Calculated properties

| Compound | Space group | Theory | Electron effective mass m* [m₀] |
|---|---|---|---|
| orthorhombic ZrSn2C3 | Imm2 | r²SCAN | 0.33 |
| tetragonal Ca2GeSiN4 | I-4 | TASK | 1.71 |
| RbInO2 | R3m | optB86b-vdW | 0.29 |
| Zr2S4Br3Cl | P1 | SCAN | 2.67 |